Calculated properties

tetragonal AuY2Mg (space group No. 123), (110) facet, d_slab = 10.4 Å; HISS+SOC (remark: doubtful: it includes the strain energy of another functional's geometry); E_surf 1.09 J/m²
orthorhombic OsNaO3 (space group No. 62), (100) facet, d_slab = 10.7 Å; MACE-MPA-0 (machine-learned potential); E_surf 1.04 J/m²
tetragonal CuRhTi6 (space group No. 139), (100) facet, d_slab = 6.4 Å; PET-MAD-S 1.6 (machine-learned potential); E_surf 2.09 J/m²
orthorhombic rubidium pentafluoroantimonate (space group No. 63), (001) facet, d_slab = 13.6 Å; GGA-PBEsol; E_surf 0.22 J/m²